DFT-PBE predicts that Al₃CuCo₂W₂ (space group #47) (4 GPa) has a longest distance from W to its first shell of neighbours of 2.728 Å and a change in volume of -2.032 %. MACE-MPA-0 (machine-learned potential) gives Zr3HfO8 (space group P-4m2) (+2.25% biaxial strain in the (001) plane, other dimensions held) an energy relative to the unstrained cell of 19.24 meV/atom and a mean in-plane stress, positive in tension of 11.28 GPa. DFT-PBE gives GeSi₃ (space group #8) (-1% strain applied along the [001] axis) a lattice constant a of 10.90 Å, a lattice constant b of 3.919 Å, a lattice constant c of 12.78 Å, a density of 2.862 g/cm³, a mean distance to the nearest neighbour of 2.374 Å and a shortest distance from Ge to its first shell of neighbours of 2.390 Å. DFT-PBEsol predicts that pre-perovskite TiPbO₃ has a formation energy of -2.39 eV per atom. Experiment gives TiPbO3 (P4mm) a formation enthalpy of -1195 kJ/mol, or -2.4765 eV/atom (298 K). DFT-PBE gives MoW₂O₉ (space group #123) a density of states within about 0.4 eV of the Fermi level of 0.108 states/eV per atom. DFT-PBEsol gives Co₂Zr₂AsSb (space group #160) a mean electron effective mass of 1.99 electron masses. PBEsol+D3 gives Zn₃Cd₂MgO₆ (space group #21) ((010)-plane biaxial strain: +0.5%) a mean electron effective mass of 0.12 electron masses. PET-OMat-S (machine-learned potential) predicts that Nb₃AsP₂ (space group #9) has an elastic Debye temperature of 490.5 K.